Calculated properties

## BaGa (Pnma, orthorhombic)
r2SCAN meta-GGA results
mean imaginary part of the interband dielectric function from 800 to 2500 nm: 18

## PdPtAu (C2/m)
r2SCAN meta-GGA results
mean imaginary part of the interband dielectric function from 800 to 2500 nm: 71